First-principles data

An O atom (bonded to 1 In, 1 Ga and 1 Zn; 3.04 Å from the defect) at an O vacancy holding two H (charge +2; as one H on metal and a hydroxyl; the missing O was bonded to 2 In and 1 Zn; nearest metals In at 2.1 Å, In at 2.1 Å, Zn at 2.6 Å, Zn at 3.6 Å and Zn at 3.6 Å) in low-density amorphous structure of InGaZnO₄ at 5.53 grams per cubic centimetre was studied in HSE06 on r2SCAN geometries (remark: such values missed their lab check; a learned potential made the glass), where its ¹⁷O C_Q equals 5.97 MHz.